crystal & space group & functional & remark & result \\
\hline
Ta$_{2}$TiVN$_{4}$ & P4mm, No. 99 & r2SCAN & - & average DOS within approximately ±0.2 eV of the Fermi level 0.501 states/eV per atom \\
TiV$_{2}$SiC$_{4}$ & P3m1, No. 156 & PBEsol & - & E$_{form}$ 0.02 eV atom⁻¹ \\
Sc$_{2}$Ru$_{3}$Al & Cmmm, No. 65 & HSE06 & - & frequency of the lowest Γ-point optical mode (negative values denote imaginary frequencies) 121.8 cm⁻¹ \\
MgZn$_{5}$S$_{2}$Se$_{4}$ & Cm, No. 8 & r2SCAN & without LO-TO splitting & highest Γ-point phonon frequency 349 cm⁻¹ \\
In$_{3}$AlN$_{3}$Sb & P3m1, No. 156 & r2SCAN & - & E$_{form}$ -0.06 eV atom⁻¹ \\
ZrVRu2 & P4/mmm & HSE06 & without LO-TO splitting & highest Γ-point phonon frequency 326 cm⁻¹ \\
Ag2N2C2SO & Pm & LDA & - & m$_{e}$* 0.81 m_0 \\
Li2YAlO4 & I-42m & HSE06 & - & theoretical bandgap 6.91 eV \\
TiVCo$_{2}$Sb$_{2}$ & P$\bar{4}$m2, No. 115 & TM & - & V/N 16.2 Å³ per atom \\
Nb$_{2}$PtAl$_{3}$ & Cmmm, No. 65 & PBEsol & without LO-TO splitting & highest Γ-point phonon frequency 340 cm⁻¹ \\
ordered Cs$_{1.5}$Rb$_{0.5}$S & P$\bar{4}$m2, No. 115 & PBEsol & - & elastic-constant Debye temperature T$_{D}$ 128.9 K \\
Ag2CdSiTe4 & I-42m & PET-MAD-S 1.6+D3(BJ) (machine-learned potential) & - & B$_{0}$ 47 GPa \\